1. L11 PtAg (R-3m): PBE density of states within about 0.2 eV of the Fermi level 0.417 states/eV per atom, mean Fermi velocity 8.177 10⁵ m/s
2. trigonal Cu2CdSiO4 (No. 164): PBE density of states within about 0.2 eV of the Fermi level 0.456 states/eV per atom
3. trigonal Ti3S2Se4 (No. 156): PBE+D3(BJ) density of states within about 0.2 eV of the Fermi level 0.291 states/eV per atom
4. tetragonal Hf2MnNi (No. 123): PBE density of states within about 0.2 eV of the Fermi level 0.747 states/eV per atom, mean Fermi velocity 3.440 10⁵ m/s
5. tetragonal platinum digermanide (PtGe2) (No. 139): rSCAN density of states within about 0.2 eV of the Fermi level 0.482 states/eV per atom, mean Fermi velocity 7.211 10⁵ m/s
6. tetragonal Cu3Au5 (No. 139), -2.4% uniaxial strain along [110], other dimensions held: PBEsol density of states within about 0.2 eV of the Fermi level 0.276 states/eV per atom, energy relative to the unstrained cell 6.108 meV/atom, uniaxial stress, positive in tension -5.284 GPa
7. monoclinic RuRhCo2 (No. 12): PBE density of states within about 0.2 eV of the Fermi level 1.527 states/eV per atom, mean Fermi velocity 2.982 10⁵ m/s, spin polarisation near the Fermi level -13.78 %, largest spin moment on one atom 1.379 μB
8. Ni2BiBr (P-6m2), at 10 GPa: PBE density of states within about 0.2 eV of the Fermi level 0.383 states/eV per atom, mean Fermi velocity 5.171 10⁵ m/s
9. Ag2Cu2Al (R3m), +2.4% uniaxial strain along [0001]: BLYP (remark: doubtful: the k-mesh, or the interpolation on it, may be too coarse) density of states within about 0.2 eV of the Fermi level 0.291 states/eV per atom
10. tetragonal BaPd2Sb2 (No. 123), +2% biaxial strain in the (001) plane: PBEsol density of states within about 0.2 eV of the Fermi level 0.353 states/eV per atom, energy relative to the unstrained cell 7.288 meV/atom, mean in-plane stress, positive in tension 2.432 GPa
11. rhombohedral VRuO3 (No. 155): PBEsol density of states within about 0.2 eV of the Fermi level 0.545 states/eV per atom, spin polarisation near the Fermi level 63.16 %, largest spin moment on one atom 0.867 μB
12. TiNbGe2 (Cmmm): SCAN density of states within about 0.2 eV of the Fermi level 0.446 states/eV per atom, mean Fermi velocity 4.678 10⁵ m/s